{"compound": "(101) body-centered tetragonal tin surface", "space_group": "I4/mmm", "system": "film thickness 12.8 Å", "observed": "Sn (I41/amd): work function = 4.5 eV", "method": "GGA-PBEsol", "E_vac − E_F [eV]": 4.08}
{"compound": "(10-11) Pt2B surface", "space_group": "P63/mmc", "system": "film thickness 7.3 Å", "method": "HSE06", "E_vac − E_F [eV]": 5.35}